- tetragonal AcIr$_{2}$In$_{2}$ [P4/nmm, tetragonal]: r²SCAN+rVV10 volume 22.6 Å³/atom
- monoclinic LaCuSe$_{2}$ [P2$_{1}$/c, monoclinic]: r2SCAN meta-GGA shear modulus 33 GPa, Young's modulus 85 GPa
- tetragonal Y$_{4}$CBi$_{2}$ [I4/mmm, tetragonal]: r²SCAN+rVV10 bulk modulus 67 GPa
- tetragonal Hf$_{2}$TaVN$_{2}$ [P4mm, tetragonal]: r2SCAN meta-GGA net moment 0.00 μB/atom
- monoclinic Gd$_{3}$As$_{2}$Te [C2/m, monoclinic]: r2SCAN meta-GGA shear modulus 47 GPa, Young's modulus 116 GPa
- Bi2W2O9 [Pbcn]: G0W0@r²SCAN computed excess of the least direct gap over the band gap by G0W0, before the exciton 0.08 eV
- tetragonal Cd$_{3}$BeS$_{4}$ [I$\bar{4}$2m, tetragonal]: r2SCAN meta-GGA lattice thermal conductivity in its best direction at 300 K by the Boltzmann equation in r2SCAN 6.72 W/(m K), rise in the lattice thermal conductivity in r2SCAN at 300 K with one isotope of each element 3.08 %
- TiV5C4 [C2/m]: r2SCAN meta-GGA bulk modulus 232 GPa